When InGaS2 [R3m] is calculated with PBE+D3(BJ), the directional harmonic mean hole mass ⟨1/m_h*⟩⁻¹ is 0.304 m₀, the G_Hill is 19.78 GPa, the E_VRH is 49.11 GPa, the elastic modulus C11 is 90.16 GPa and the elastic modulus C12 is 25.92 GPa.

We ran PBEsol on ordered MoS1.5Se0.5 [P3m1, #156] (-3% (0001) biaxial strain) and found that its directional harmonic mean hole mass ⟨1/m_h*⟩⁻¹ is 1.045 m₀.

We ran r2SCAN on LiIn3As2Se2 [P-4m2, #115] and found that its directional harmonic mean hole mass ⟨1/m_h*⟩⁻¹ is 0.211 m₀.

We ran r2SCAN on aluminum tantalate [C2/m, #12] and found that its directional harmonic mean hole mass ⟨1/m_h*⟩⁻¹ is 2.665 m₀.

When a freestanding sheet of NbSI2 is calculated with AM05 (remark: doubtful), the directional harmonic mean hole mass ⟨1/m_h*⟩⁻¹ is 4.502 m₀.

We ran PBEsol on Sr3ZrTi2O9 [P4/mmm, #123] (-1% (110) biaxial strain) (remark: doubtful) and found that its directional harmonic mean hole mass ⟨1/m_h*⟩⁻¹ is 1.245 m₀.

When Hf3SnO8 [C222, #21] (in the unit cell of Hf3TiO8) is calculated with LAK (remark: doubtful), the directional harmonic mean hole mass ⟨1/m_h*⟩⁻¹ is 2.600 m₀.

When ZrSn2N4 [R3m, #160] is calculated with rev-vdW-DF2, the directional harmonic mean hole mass ⟨1/m_h*⟩⁻¹ is 1.224 m₀.